{"formula": "cubic Pd (palladium)", "sg": "Fm-3m, #225", "case": "one helium atom captured by a single vacancy, vacancies in equilibrium, under 1 bar of He, if no compound forms", "xc": "r²SCAN+rVV10 on rescaled r²SCAN geometries", "remark": "not checked against measurements; run without spin, though r2SCAN would give the crystal moments", "log10 of the solubility in He atoms per host atom (100 °C)": -38.6, "log10 of the solubility in He atoms per host atom (400 °C)": -24.0, "log10 of the solubility in He atoms per host atom (800 °C)": -17.2}